{"compound": "low-cristobalite SiO2 (101) facet terminated by single silanols at 4.9/nm²", "system": "C atom (in C5H13O2Si; bonded to 3 H and O; one of 2 alike) of the adsorbed product of the step O-H* + Si(nPr)(OMe)3 → O-Si(nPr)(OMe)2* + MeOH, coverage 0.61 per nm²", "method": "PBEsol ΔSCF on r2SCAN+rVV10 geometries", "remark": "not checked against measurements; the product may have lower forms", "core-level C 1s binding-energy shift (relative to C bonded to 3 H and O in gaseous Si(nPr)(OMe)3) [eV]": -0.05}